At the HSE06 level, cubic BaSiCl$_6$ (Fm$\bar{3}$m) shows a mean atomic volume of 36.3 Å3/atom.